DFT results

scalar-relativistic PBE0 predicts that an isolated Ar⁰–Tl⁰ atom pair (lowest state found, E(AB) − E(A) − E(B)) (remark: not checked against measurements) has a V(r = 0.3 Å) of 8444.2 eV, a V(r = 0.35 Å) of 5697.7 eV, a V(r = 0.4 Å) of 3956.3 eV, a V(r = 0.45 Å) of 2813.3 eV, a V(r = 0.5 Å) of 2052.3 eV and a V(r = 0.6 Å) of 1169.7 eV.
RPBE gives Mg at the Σ3 (112)[1-10] symmetric tilt grain boundary in fcc Rh (one solute atom per 0.71 nm²) (remark: only its sign in r2SCAN was checked against measurements) a solute-induced change in the work of separation per solute atom in the Rice-Wang model, solute staying where cleavage leaves it (negative = embrittling) of -0.13 eV.
scalar-relativistic r2SCAN gives an isolated pair of neutral Li and Zn atoms (lowest electronic state found, spin-unrestricted) a number of spin-up minus spin-down electrons with the atoms 0.07 Å apart of 3, a number of spin-up minus spin-down electrons with the atoms 0.1 Å apart of 3, a number of spin-up minus spin-down electrons with the atoms 0.125 Å apart of 3, a number of spin-up minus spin-down electrons with the atoms 0.15 Å apart of 3, a number of spin-up minus spin-down electrons with the atoms 0.2 Å apart of 3 and a number of spin-up minus spin-down electrons with the atoms 0.25 Å apart of 3.
PBE0-D3(BJ) predicts that gaseous AlH2(dmap) (dmap: 1-dimethylamino-2-propoxide) has a molecular dipole moment of 5.27 D, an ε_HOMO of -6.81 eV, a calculated ΔE_HOMO-LUMO of 6.39 eV, a ZPVE of 493.0 kJ/mol and a standard-state entropy at 298 K of 402 J/(mol K).
r2SCAN with semicore states gives an O atom (bonded to 2 In, 1 Ga and 1 Zn at 1.91 to 2.20 Å) in amorphous indium gallium zinc oxide with an atomic ratio of In:Ga:Zn = 1:1:4 (no defects, quench #3) (remark: such values missed their lab check; a learned potential made the glass) a C_Q (e²qQ/h) of ¹⁷O of 1.67 MHz.
r2SCAN-D4//ωB97X-D3(BJ) predicts that the gas-phase ion-pair formation e⁻ + MoCl4(NMe2) → MoCl3(NMe2)⁺ + Cl⁻ + e⁻ (remark: not checked against measurements) has a thermodynamic threshold (T = 0 K) of 6.26 eV.
RPBE//rev-vdW-DF2 predicts that the reaction 5 MoO2Br2(g) + 18 SiHCl3(g) + 18 H2(g) → Mo5Si3(s) + 5 SiBr2(g) + 10 SiO(g) + 54 HCl(g) (remark: this method missed its lab check, putting depositions too far uphill) has a ΔE_rxn (electronic) of 52.73 eV, a Gibbs free energy change at 200 °C for gaseous reactants and products each at 1 bar of 32.21 eV, a Gibbs free energy change at 300 °C for gaseous reactants and products each at 1 bar of 28.10 eV and a Gibbs free energy change at 400 °C for gaseous reactants and products each at 1 bar of 24.03 eV.
DFT-HSE06 gives a silicon vacancy (VSi) in zircon-type hafnium silicate (charge +1, spin 3/2, about Cs symmetry, nucleus: O with 1 O at 1.31 Å and 2 Hf at 2.15 to 2.79 Å, 5.59 Å from the atom with the most spin) (remark: this charge is never the stable one; a lower, rearranged state exists; the state is in doubt; the ground state is unsure) an oxygen-17 hyperfine interaction tensor eigenvalue closest to zero of 13.0 MHz, a ¹⁷O principal hyperfine coupling constant (middle by magnitude) of 15.1 MHz, an oxygen-17 hyperfine interaction tensor eigenvalue farthest from zero of -68.8 MHz and a core correction A_1c to the ¹⁷O Fermi-contact hyperfine coupling of 22.9 MHz.